Computed values

the wet-etch step in which HF₂⁻(aq) cleaves the Si-Si bond of SiF₃-SiF₃ (cluster model of Si) (plus 3 explicit H2O, etchant conc. 1 M, proceeding associatively) was studied in ωB97M-V/SMD//B3LYP-D4 (remark: this method missed its lab check), where its relative Gibbs energy of the pre-reactive complex (25 °C, separated reactants as zero) equals -27.5 kJ/mol, its relative free energy ΔG of the adduct IM1 at 25 °C (separated reactants taken as zero) equals -61.1 kJ/mol, its TS2 free energy at 25 °C referenced to infinitely separated reactants (Si-F bond forming, 2 H transfers) equals -60.3 kJ/mol, its relative Gibbs energy of the adduct INT2 (25 °C, separated reactants as zero) equals -83.1 kJ/mol, its relative free energy of TS3 with respect to the isolated reactants (Si-Si bond scission, at 25 °C) equals -48.1 kJ/mol and its Gibbs free energy change ΔG from the free reactants to the 3rd intermediate (bond broken, central atom bearing a new group) at 25 °C equals -60.1 kJ/mol.
a shorted capacitor of polar (Pca21) Hf0.5Zr0.5O2 (111) between Ru(0001) electrodes (6 cation planes thick, ordered alloy, hcp Ru strained to fit the film, abrupt single-domain model, polarization counted from cubic fluorite, with W in place of the metal of the electrode's first plane at its top interface, polarized toward the top interface) was studied in TASK on r2SCAN+rVV10 geometries (remark: not checked against measurements; the film became distorted at an interface), where its out-of-plane internal field E_int in the film (positive if parallel to the polarization) equals -4.0 MV/cm.
pyridine adsorbed on Ge(110), with one H on each top Ge atom (molecularly adsorbed at 0.74 per nm²) was studied in r2SCAN+rVV10 (remark: not checked against measurements), where its E_slab+ads − E_slab − E_ads,free equals -0.36 eV.
Au-site Mg impurity at the 60° dislocation (b = 1/2⟨110⟩) in Au (No. 225) (slip vector 1/2⟨110⟩ on (111), line sense along ⟨110⟩, one defect per 8.7 Å of dislocation length) was studied in DFT-PBEsol (remark: the same calculation in r2SCAN missed its lab check in other metals), where its defect–dislocation interaction energy, with attraction counted as positive equals 0.04 eV.
P at the Ga position (PGa) in ordered Ga₀.₅Al₀.₅Sb (No. 115) (atomically ordered alloy) was studied in hybrid DFT (HSE06) (remark: spin-orbit coupling matters here, and is left out), where its (+/0) thermodynamic transition level above the valence band edge equals 0.60 eV and its (+/0) thermodynamic transition level below the conduction band edge equals 0.49 eV.
Ni_6 cluster on monolayer MoTe₂ (minimum-energy configuration found, non-reacted with the surface) was studied in HSE06+D3(BJ)//r2SCAN+rVV10 (remark: the same calculation in r2SCAN+rVV10 missed its lab check; an atom lies within the surface; includes the cost of raising sunken adatoms to the surface; rests on an intact structure that is metastable against reacting with the surface), where its binding energy per atom relative to isolated adatoms (positive = bound) equals -0.61 eV.
The recoil ejection of TiF from the surface of fluorinated anatase TiO2(101), with 5.2 terminal F and 5.2 bridging F per nm² (TiF incl. shared ligands, outward surface-normal kick, 5 Ti-O, 1 F-Ti surface bonds, Ti 2.80 Å below the top atom, 1.16 nm² cell, 0 K) was studied in HSE06 on r2SCAN geometries (remark: not checked against measurements), where its rigid separation energy of neutral TiF from the surface (no atoms relaxed) equals 18.15 eV.
BH₃/Rh(100) was studied in rev-vdW-DF2, where its shortest interfacial B–Rh bond, adsorbate B to surface Rh equals 2.09 Å, its shortest interfacial H–Rh bond, adsorbate H to surface Rh equals 1.73 Å and its longest B-H bond length in the adsorbate equals 1.42 Å.
the gas-phase dissociative ionization e⁻ + GaMe3(thf) → GaMe3 + THF⁺ + 2 e⁻ (thf: tetrahydrofuran) was studied in B2GP-PLYP-D3(BJ)//ωB97X-D3(BJ) (remark: not checked against measurements), where its 0 K thermochemical threshold energy equals 10.00 eV.
Within DFT (r2SCAN), a Ge dangling bond (backed by three Ge) near the interface of SiO2 on Ge(001) (1.0 Å into the Ge from interface 2, Fermi level at the VBM of Ge, against H2 molecules) (remark: one site in one model; not checked against measurements) is found to have a defect formation energy with the hydrogen-passivated site as the starting structure, charge 0 of 0.77 eV and a defect formation energy with the hydrogen-passivated site as the starting structure, charge -1 of 0.51 eV.
the aqueous cleavage of the Si-C bond of SiF3-CH3 (a cluster model of a low-k organosilicate) by water (6 further explicit waters, in pure water, associative path) was studied in LC-ωPBE-D3(BJ)/SMD//B3LYP-D4 (remark: this method missed its lab check; in ωB97M-V/SMD it lies below a neighboring minimum, so is no barrier from that side), where its Gibbs energy ΔG at 25 °C of transition state 2 (2 hydrogen transfers) referenced to infinitely separated reactants equals 26.2 kJ/mol.
Within DFT (r2SCAN), an O atom (bonded to 3 Ga; 3.84 Å from the defect) at an O vacancy (charge +2; the missing O was bonded to 1 In, 1 Ga and 1 Zn; nearest metals In at 2.1 Å, Zn at 2.3 Å, Ga at 2.6 Å, Ga at 3.7 Å and Ga at 3.9 Å) in a-InGaZnO (In:Ga:Zn = 1:2:1) (remark: such values missed their lab check; a learned potential made the glass) is found to have a NQCC C_Q for ¹⁷O of 5.19 MHz and a quadrupole asymmetry parameter η of 0.41.
A Pt interstitial defect (Ptᵢ) in alpha-Al₂O₃ (μ_tot(q = 0) = 0 μB, μ_tot(q = -1) = 1 μB, q = 0 in a metastable atomic configuration) was studied in HISS (remark: one charge is never the lowest (negative U); one vibration describes it poorly; such values missed their lab check), where its electron–phonon coupling strength (Huang–Rhys factor) in charge state 0, from the geometry of charge state -1 equals 59, its effective vibrational energy ħΩ of the charge 0 state along the 0/-1 configuration coordinate equals 23 meV, its effective vibrational energy ħΩ of the charge -1 state along the 0/-1 configuration coordinate equals 26 meV and its photoluminescence linewidth at 0 K for recombination of a valence-band hole with the defect in charge state -1 equals 0.55 eV.
An O atom (bonded to 1 In and 3 Zn; 3.65 Å from the defect) at interstitial H (charge +1; as a hydroxyl; nearest metals Zn at 2.5 Å, Zn at 2.5 Å, Zn at 2.7 Å, Zn at 2.7 Å and In at 2.8 Å) in amorphous indium-zinc oxide (1:2 In:Zn) was studied in DFT (r2SCAN) (remark: not checked against measurements; a learned potential made the glass; without the cell's charged background, about 0.2 eV higher per unit of positive charge; with the core hole its sign may differ), where its O 1s binding energy shift in the initial-state approximation, relative to the O mean in the pristine film equals -0.23 eV and its initial-state ΔBE(O 1s) vs. the same atom without the defect equals 0.03 eV.
The reaction Ga-O + NH3 → Ga-NH2 + H-O of one molecule with one Ga-O bond in glassy Ga₂O₃ (representative scissile bond of 1.84 Å, attacked Ga center 4-fold coordinated by O, departing O 3-fold by Ga, angled 114° and 114° from that bond) was studied in r2SCAN+rVV10 (remark: this method missed its lab check on reaction energies; a learned potential made the glass; other bonds change too; the search is unsure in glasses with a metal; the attacked bond doesn't fully break; includes a lasting rearrangement of the glass), where its G(products) − G(reactants) at 25 °C with each gas at 1 bar equals 1.63 eV, its G(products) − G(reactants) at 400 °C with each gas at 1 bar equals 2.29 eV and its G(products) − G(reactants) at 900 °C with each gas at 1 bar equals 3.12 eV.
The reaction Ga* + PMe3(g) → Ga(PMe3)* at the added Ga atom (originally bonded to 6 F) on GaF₃(011̄2) carrying one additional GaF₃ formula unit (cell area 2.01 nm²) was studied in ωB97M-V//r2SCAN+rVV10 (remark: not checked against measurements; a state may be metastable), where its ΔE_rxn for the ligand-uptake step equals -1.96 eV.
Within RPBE-D3//r2SCAN+rVV10, SiH₂Cl₂ on hydroxylated MgO(111) with a bridging-OH density of 13.1 per nm² (coverage 1.09 per nm², reacted: split into SiH2 (on O) and 2 × Cl (unbound), 2 Si-Cl bonds opened) (remark: not checked against measurements; other products may be lower) is found to have a reactive adsorption energy from the gas (negative if exothermic) of -1.04 eV.
Tc at the Si position (TcSi) in 4H-SiC (4H polytype, charge +1, spin 1, on the quasi-cubic site of Si, about C3v symmetry, nucleus: Si with 4 C at 1.87 to 1.91 Å, 3.09 Å from the atom with the most spin, mean of 3 alike) was studied in PBEsol on HSE06 geometries, where its net unpaired spin inside the atomic Voronoi polyhedron equals 0.022 electrons.
Within PBEsol on rescaled r2SCAN geometries, a Br interstitial defect (Brᵢ) in Pd (No. 225) (ground-state site, Br–Pd coordination number 6, bromine uptake from HBr with H₂ evolution) (remark: not checked against measurements; run without spin, though r2SCAN would give the crystal moments; the small cell strains the interstitial, raising its energy) is found to have a solution energy without ZPE correction of 4.73 eV and a zero-point-corrected dissolution energy (zero-point term from r²SCAN) of 4.74 eV.
Zn at the In position (ZnIn) in bixbyite In₂O₃ (indium site with C2 site symmetry, charge-neutral, 1 unpaired electron) was studied in DFT (r2SCAN), where its distance of the zinc atom from its nominal lattice position equals 0.04 Å.
Cr at the Ge position (CrGe) in rutile GeO₂ (spin-polarized, total moment 2 μB at charge state 0 and 3 μB at charge state -1) was studied in HISS (remark: such values missed their lab check), where its Eem^vert (e⁻ capture, initial q = 0) equals 2.38 eV, its vertical photoionisation energy for electron release from charge state -1 equals 4.31 eV, its vertical photoluminescence energy for hole capture at charge -1 equals 0.73 eV and its vertical photoionization energy for hole emission from charge state 0 equals 2.66 eV.
Cu at the La position (CuLa) in A-La₂O₃ (spin-polarized, total moment 1 μB at charge state -1 and 0 μB at charge state -2) was studied in HISS (remark: it has rearranged away from the named sites; the host also self-traps holes; such values missed their lab check), where its vertical photoluminescence energy for hole capture at charge -2 equals 1.24 eV and its vertical photoionization energy for hole emission from charge state -1 equals 5.24 eV.
the reaction MoCp2Cl2* + Zn* → MoCp2Cl* + ZnCl* on Mo(110) precovered with 14.3 Zn per nm² (1.75 nm² cell) was studied in harmonic transition-state theory on rev-vdW-DF2 (remark: this method missed its lab check on clean surfaces' barriers; the path may rise further; only an estimate, as no saddle converged; may be too fast, as any rise to the separated fragments isn't counted), where its log10 of the forward rate constant in s⁻¹ at 200 °C, per site at unit coverages equals 10.1, its log10 of the forward rate constant in s⁻¹ at 300 °C, per site at unit coverages equals 10.5 and its log10 of the forward rate constant in s⁻¹ at 400 °C, per site at unit coverages equals 10.8.
V_O plus 2 N replacing 2 neighboring O, near the a-HfO₂/a-Al₂O₃ heterointerface (z = 0.1 Å into amorphous Al₂O₃, with z = 0 at interface 1) was studied in hybrid DFT (HSE06) (remark: one site in one model), where its spin-only total magnetic moment of the supercell, charge state +6 equals 0.00 μ_B.
the first transition state in the aqueous cleavage of the B-N bond of B(NH2)2-NHB(NH2)2 (a cluster model of boron nitride) by H3PO4 (3 further explicit waters, etchant at 1 mol/L, associative path; at this point: B-O forms and H transfer) was studied in ωB97M-V/SMD//B3LYP-D4, where its B-N Wiberg bond order (bond to the leaving group) equals 1.05, its intrinsic atomic orbital partial charge on the central boron atom equals 0.78 e, its intrinsic atomic orbital (IAO) charge of the departing nitrogen equals -0.83 e and its forming-bond B–O Wiberg index equals 0.24.
Within DFT (r2SCAN), a vacancy–Sc defect pair (VO–ScHf) in monoclinic HfO₂ (O site, CN = 3 (Hf), d_avg = 2.08 Å, M = 0 μB (q = +1), 1 μB (q = 0), metastable at q = 0) (remark: such values missed their lab check) is found to have a Franck–Condon energy EFC in final charge state +1, from the ground-state geometry of initial charge state 0 of 1.21 eV, an electron–phonon coupling strength (Huang–Rhys factor) in charge state +1, from the geometry of charge state 0 of 37, an effective vibrational energy ħΩ of the charge +1 state along the +1/0 configuration coordinate of 27 meV, a Franck–Condon energy EFC in final charge state 0, from the ground-state geometry of initial charge state +1 of 1.16 eV, an electron–phonon coupling strength (Huang–Rhys factor) in charge state 0, from the geometry of charge state +1 of 35 and an effective vibrational energy ħΩ of the charge 0 state along the +1/0 configuration coordinate of 28 meV.
An O atom (neighbours Ga at 1.81 Å (which has 4 O), In at 2.12 Å (6 O), In at 2.15 Å (6 O); 1.58 Å from the defect) at an O vacancy (charge +2; the missing O was bonded to 3 In and 1 Ga; nearest metals In at 2.0 Å, Ga at 2.2 Å, In at 2.4 Å, In at 2.8 Å and Zn at 3.5 Å) in low-density non-crystalline InGaZnO₄ (mass density 4.75 g/cm³) (broadening of 1 eV, energy axis shifted so the ZnO peak matches experiment) was studied in LAK with a full core hole on r2SCAN geometries (remark: such values missed their lab check; a learned potential made the glass), where its O K-edge absorption threshold (taken at a cross-section of 0.25 Mb) equals 531.52 eV, its O K-edge absorption centroid position in the 528–548 eV window equals 538.64 eV, its energy position of peak 1 of 3 in the O K-edge X-ray absorption near-edge structure equals 533.5 eV, its O K-edge absorption peak energy (2nd of 3 peaks) equals 539.3 eV and its O K-edge XANES peak position (peak 3 of 3) equals 543.3 eV.
gaseous Co(SiCl3)Cl was studied in r2SCAN-D4//ωB97X-D3(BJ) (remark: a ground state's spin is unsure), where its quartet-to-doublet spin-state energy difference, E_doublet − E_quartet equals -15.4 kJ/mol.
an Al monomer on Ir(100) was studied in transition-state theory on RPBE with r2SCAN+rVV10's prefactor (remark: the same calculation in r2SCAN+rVV10 missed its lab check on barriers), where its jump rate per path along the easiest diffusion direction at 25 °C equals 1.8e-05 s⁻¹, its jump rate per path along the easiest diffusion direction at 100 °C equals 0.064 s⁻¹, its jump rate per path along the easiest diffusion direction at 250 °C equals 720 s⁻¹ and its jump rate per path along the easiest diffusion direction at 400 °C equals 130000 s⁻¹.
Within ωB97X-D3(BJ), gaseous MnCp(CO)2(NH3)⁺ (doublet, cation of: amminedicarbonyl(cyclopentadienyl)manganese) is found to have a ∠Cp–Mn–N of 126 °.
A H interstitial defect (Hᵢ) in cuprite (Cu₂O) (μ_tot(q = +1) = 0 μB, μ_tot(q = 0) = 1 μB, q = 0 in a metastable atomic configuration) was studied in DFT (r2SCAN) (remark: one vibration describes it poorly; from an extrapolated curve; such barriers missed their lab check, and real ones can be far lower), where its classical activation energy for electron capture at charge +1, from the CC diagram equals 0.06 eV, its Marcus-theory energy barrier to electron capture, initial charge +1 equals 0.01 eV and its non-radiative hole-capture barrier by Marcus theory, starting from charge state 0 equals 0.00 eV.
Sr interstitial in a-AlN (charge state q = +2, lowest-energy site per supercell, averaged over supercells) was studied in DFT (r2SCAN) (remark: this method missed its lab check; a learned potential made the glass), where its separation of the strontium atom from its closest neighbor equals 2.55 Å.